Tl2Mg5 in Ibam, No. 72, relaxed using the r2SCAN functional, c the shortest axis and b the longest by HSE06 → product of bulk resistivity and electron mean free path for current along a, with constant mean free path 17.1 ×10⁻¹⁶ Ω m², ρλ along the b axis at constant λ 14.8 ×10⁻¹⁶ Ω m², ρ₀λ product along c (constant mean free path approximation) 17.3 ×10⁻¹⁶ Ω m², ρ0λ from the directionally averaged conductivity in the constant-mean-free-path approximation 16.3 ×10⁻¹⁶ Ω m²